r2SCAN run on anhydrous copper nitroprusside (CuFeN₆OC₅) finished: net spin moment = 0.0 Bohr magnetons per atom
r²SCAN+U run on Ni₂LuO₄ (Fd3̄m, #227) finished: net spin moment = 0.4 Bohr magnetons per atom
r2SCAN run on PtCo₂Y₃ (P4/mmm, #123) finished: net spin moment = 0.2 Bohr magnetons per atom
r2SCAN run on AlRu₃Y₂ (P6₃/mmc, #194) finished: net spin moment = 0.4 Bohr magnetons per atom
r2SCAN run on Y6RhSn2 (P-62m) finished: net spin moment = 0.3 Bohr magnetons per atom
r2SCAN run on CrSc₂H₆ (Fm3̄m, #225) finished: net spin moment = 0.0 Bohr magnetons per atom
r2SCAN run on GaZnTiSc (F4̄3m, #216) finished: net spin moment = 0.0 Bohr magnetons per atom
r2SCAN run on In₃Gd (Pm3̄m, #221) finished: net spin moment = 0.0 Bohr magnetons per atom